Simulation summary

Calculations on NaLi3GeO4 (I41/a) with r²SCAN yield a B_0 of 65 GPa.

With HSE06, we obtain for scheelite-type barium tungsten oxide (I41/a) a theoretical energy gap of 6.34 eV.

Calculations on dysprosium orthotantalate (C2/c) with r²SCAN (remark: 4f levels left out) yield a bandgap pressure coefficient α_P of 1.1 meV/GPa, a theoretical V(dE_g/dV) of -0.19 eV, a theoretical direct-gap volume deformation potential a_V of 0.84 eV and a K of 167 GPa.

Calculations on TaNb6Pt (Amm2) with r²SCAN yield a closest Nb–Nb contact distance of 2.77 Å, a shortest Ta–Nb distance of 2.79 Å and a shortest Ta–Pt distance of 2.82 Å.

Calculations on KNa2AsS4 (I-42m) with r²SCAN+rVV10 yield a mean Bader atomic volume of potassium of 21.8 Å³, a mean Bader atomic volume of sodium of 10.4 Å³, a mean Bader atomic volume of arsenic of 14.1 Å³ and a mean Bader atomic volume of sulfur of 36.5 Å³.

Calculations on Sc6Au2ON (Fm-3m) with r²SCAN yield an elastic shear modulus of 75.4 GPa, a tensile modulus of 189 GPa, a Poisson's coefficient ν of 0.26, a theoretical density of 6.91 g/cm^3, a K of 129 GPa and a universal anisotropy of 0.01.

Calculations on C8H18N8O4S2 (P21/c) with r²SCAN+rVV10 shifted to the HSE06 gap yield a direct absorption onset at α = 1 μm⁻¹ of 4.46 eV, a theoretical energy difference ΔE (absorption onset minus band gap) of 0.07 eV, a direct absorption onset at α = 10 μm⁻¹ of 4.51 eV, an α_dir(589 nm) of 0.00 per μm and an ideal solar cell efficiency for a 0.5 μm thick absorber with direct absorption only of 0.0 %.

With r²SCAN, we obtain for ordered Zr0.25Ti0.75Sb0.5P0.5 (P3m1) a Zr 4d electron count per atom (filled states) of 3.2, a DOS-weighted average of E − E_F over occupied Zr 4d states of -2.75 eV, a Ti 3d electron count per atom (filled states) of 3.0, a DOS-weighted average of E − E_F over occupied Ti 3d states of -2.21 eV, a Sb 5s electron count per atom (filled states) of 1.6 and a DOS-weighted average of E − E_F over occupied Sb 5s states of -9.68 eV.